First-principles data

bare NiSi(010), in the setting Pnma, whose b is the shortest axis, surface Si atom (bonded to 4 Ni and Si, and to O of the adsorbate; 0.1 Å above the adsorbate-free surface's top heavy atom) beside intact adsorbed COS, coverage 0.89 per nm² by r²SCAN+rVV10 (remark: the thin slab distorts; the surface is metastable, as it has a lower form) => minimum bond distance r$_{min}$(Si–Ni) 2.27 angstrom, largest bonded Si–Ni distance 2.41 angstrom, d_Si-Si 2.49 angstrom, silicon–oxygen bond distance to the adsorbate 1.79 angstrom